## ZrTi2AuC (P4/mmm)
r²SCAN results
remark: metallic, and in good metals electrons carry most of the heat
bulk over shear modulus: 1.56
longitudinal sound speed: 6.20 km/s
transverse sound speed: 3.65 km/s
mean sound speed: 4.04 km/s
Debye temperature: 480 K
minimum lattice thermal conductivity: 1.2 W/(m K)

## Ba2SrSi6O12N2 (P-3)
r²SCAN results
shear modulus: 49.8 GPa
Young's modulus: 124 GPa
Poisson ratio: 0.25
density: 4.01 g/cm³
hydrostatic bulk modulus: 78.7 GPa
universal anisotropy index: 0.65

## CaCu(AsO4)(OH) (P212121)
r2SCAN shifted to the HSE06 gap results
onset of direct absorption at 1 per μm: 4.10 eV
calculated onset above band gap: 0.10 eV
onset of direct absorption at 10 per μm: 4.28 eV
direct absorption at 589 nm: 0.00 per μm
efficiency of an ideal solar cell 0.5 μm thick by direct absorption: 0.0 %

## tetragonal Ba₂RhAuGe (barium rhodium gold germanide) (P4/nmm)
r²SCAN results
electrons per atom (filled shells, Ge 4s): 1.6
band centre from the Fermi level (filled shells, Ge 4s): -8.89 eV
electrons per atom (filled shells, Ge 4p): 3.1
band centre from the Fermi level (filled shells, Ge 4p): -3.04 eV

## monoclinic Sc₄AsPTe₂ (P2/m)
r²SCAN results
elastic constant (C11): 151 GPa
elastic constant (C12): 40.2 GPa
elastic constant (C13): 51.3 GPa
elastic constant (C22): 151 GPa
elastic constant (C23): 51.4 GPa
elastic constant (C33): 140 GPa

## Au3Zn7 (C2/m)
r²SCAN results
resistivity times mean free path along worst axis: 10.5 ×10⁻¹⁶ Ω m²

## orthorhombic BaLa₂FeN₄ (barium lanthanum iron nitride) (Cmcm)
r²SCAN results
bulk modulus: 99 GPa

## orthorhombic NdOsH₅ (neodymium osmium hydride) (Cmcm)
r²SCAN results
electron mass (along c): 0.31 m_e
electron mass (along b): 1.7 m_e
electron mass (along a): 4.2 m_e

## tetragonal InBiSbO₆ (P4₂nm)
r²SCAN results
states at the Fermi level: 0.24 per eV per atom

## tetragonal ScHf₄TaGe₄ (scandium hafnium tantalum germanide) (P4/m)
r²SCAN results
nearest neighbours (Ge–Ge): 2.61 Å
nearest neighbours (Hf–Ge): 2.72 Å
nearest neighbours (Sc–Ge): 2.73 Å
nearest neighbours (Ta–Ge): 2.76 Å

## monoclinic LiBC₂O₄F₂·2H₂O (P2₁/c)
HSE06 results
calculated band gap: 5.1 eV

## YFeC (Imma)
r²SCAN results
density: 5.47 g/cm³

## BaAgIn2 (Cmcm)
r²SCAN results
mean interband ε2 from 800 to 2500 nm: 25

## orthorhombic intermetallic Sr₄PtCu₃ (Pmm2)
r²SCAN results
remark: metallic, and in good metals electrons carry most of the heat
bulk over shear modulus: 1.79
longitudinal sound speed: 3.28 km/s
transverse sound speed: 1.86 km/s
mean sound speed: 2.06 km/s
Debye temperature: 203 K
minimum lattice thermal conductivity: 0.42 W/(m K)

## C18H12Br2F4N2 (P-1)
r2SCAN + spin-orbit coupling results
r2SCAN gap with the coupling: 3.44 eV

## triclinic AcMn₂SnO₆ (actinium manganese tin oxide) (P1)
r2SCAN+U results
magnetic moment: 0.0 μB per atom